Calculated properties

With r2SCAN meta-GGA, we obtain for Ru substituting for Cu at the (112)[1-10] symmetric tilt grain boundary in θ-CuAl2 (substituting for Cu 1.5 Å from the boundary plane, one solute atom per 0.83 nm²) (remark: not checked against measurements) a ΔE_seg from a substitutional site in bulk CuAl2 (negative = attractive) of -0.74 eV.